Calculated properties

Q: What does r2SCAN, against HSE06's band edges give for the point defect Ni_Al in AlN?
A: The donor CTL below the CB minimum is 4.83 eV, the acceptor CTL w.r.t. VBM is 2.69 eV and the depth of the defect's deepest level from the nearer band edge is 2.69 eV.